Calculated properties

BLYP predicts that a neutral S monovacancy (V(S)) (site 2 of 4) in monoclinic AgCu3As4S4 (Pm, No. 6) (24-site supercell) has a D(E) averaged from about 0.4 eV below to about 0.4 eV above EF of 0.063 states/eV per atom.